DFT results

Formula; Symmetry; Case; Theory; Density of states within about 0.4 eV of the Fermi level [states/eV per atom]
SrPtPd2As; C2/m; substitutional magnesium impurity at the strontium site (Mg(Sr)), substituted fraction x = 1/6; HSE; 0.352
Mg7Zn; P3m1; neutral Zn vacancy, 72-atom cell; vdW-DF2; 0.377